DFT results

Compound; Case; Method; Remark; Result
HfF₂⁺ + Cl + 2e⁻ channel in electron ionization of gaseous HfF₂Cl; -; r²SCAN-D4//ωB97X-D3(BJ); not checked against measurements; thermochemical threshold energy at 0 K 12.85 eV
gaseous CrO2; -; r²SCAN-D4//PBE0-D3(BJ); -; energy of the broken-symmetry singlet relative to the triplet 20.9 kJ/mol
clean Si₀.₅Ge₀.₅(100)-p(2×2) with buckled dimers; reaction B2H6 → B2H5* + H*, 10 Pa gas pressure, 1.22 nm² cell; transition-state theory on rev-vdW-DF2//r²SCAN+rVV10; "this method missed its lab check on sticking probabilities; a by-product's leaving isn't counted; a lower path may exist; one random arrangement of the alloy; other bonds change too; the product can fall back, so it assumes a further step that takes 1 s"; "log10 of the net rate per site in s⁻¹, ignoring competing reactions (150 °C) 1.2; log10 of the net rate per site in s⁻¹, ignoring competing reactions (250 °C) -1.1; log10 of the net rate per site in s⁻¹, ignoring competing reactions (350 °C) -2.8; log10 of the net rate per site in s⁻¹, ignoring competing reactions (450 °C) -3.9"
OH-terminated α-cristobalite SiO₂(101), 4.9 single SiOH/nm²; "reaction O-Ru(EtCp)* + N2H4 → O-Ru(NHNH2)* + EtCpH (co-reactant's ligand exchange; following O-H* + Ru(EtCp)(dmpd) → O-Ru(EtCp)* + Hdmpd; the grafted Ru is bonded to one O and one OH of the surface; dmpd = 2,4-dimethylpentadienyl), 1.63 nm² slab cell"; r²SCAN+rVV10; "this method missed its lab check on barriers; a spin crossing wasn't calculated; the reference surface relaxed to a lower form"; "activation barrier (from the adsorbed state) 1.68 eV; transition-state energy (relative to the separated reactants) 0.18 eV; reverse barrier (from an intermediate) 1.03 eV; overall barrier (largest rise from any state to a later one, desorption included) 3.76 eV"
reduced-density amorphous InGaZnO₄ (ρ = 5.53 g cm⁻³); "O atom (bonded to 2 Ga and 1 Zn; 3.87 Å from the defect) at an O vacancy (charge 0; the missing O was bonded to 1 In, 1 Ga and 1 Zn; nearest metals Zn at 2.2 Å, In at 2.2 Å, Ga at 2.6 Å, Zn at 3.2 Å and Zn at 3.3 Å)"; HSE06 on r²SCAN geometries; "such values missed their lab check; a learned potential made the glass; it may ionize in a larger cell"; quadrupole coupling C_Q of ¹⁷O 5.43 MHz
reaction Ru(cymene)(chd)* → Ru(cyclo[CH2CHCHCHCHCH])(cymene)* + H* on Ru(0001) precovered with 0.6 cymene per nm²; 1.59 nm² cell, chd: 1,3-cyclohexadiene, cymene: p-cymene; rev-vdW-DF2; this method missed its lab check on clean surfaces' barriers; "activation barrier from the adsorbed reactant 0.84 eV; energy of the transition state less that on the clean surface, both relative to the gas 0.39 eV"
hydroxyl-terminated α-Al₂O₃(0001) (15.3 μ-OH/nm²); band of the antisymmetric C-H stretch of CH3 bonded to Si (6 modes per cell) at the reacting site after the step O-H* + SiMe3Cl → O-SiMe3* + HCl, lateral cell size 1.4 nm²; r²SCAN+rVV10; "such values missed their lab check in r2SCAN+rVV10; the product may have lower forms"; "harmonic wavenumber (intensity-weighted mean) 3084 cm-1; anharmonic wavenumber (Morse estimate) 2956 cm-1; harmonic wavenumber with D in place of H 2281 cm-1"
amorphous-phase Ga₂O₃; "O atom (bonded to 3 Ga; 3.65 Å from the defect) at an O vacancy (charge +2; the missing O was bonded to 3 Ga; nearest metals Ga at 1.9 Å, Ga at 2.1 Å, Ga at 2.3 Å, Ga at 3.0 Å and Ga at 3.1 Å)"; LAK on r²SCAN geometries; "such values missed their lab check; a learned potential made the glass; includes a lasting rearrangement of the glass"; quadrupole coupling C_Q of ¹⁷O 4.87 MHz